Calculated properties

formula  space group  functional  mean atomic volume [A^3/atom]
Ti3VMn4  P4/mmm  vdW-DF3-opt2  12.5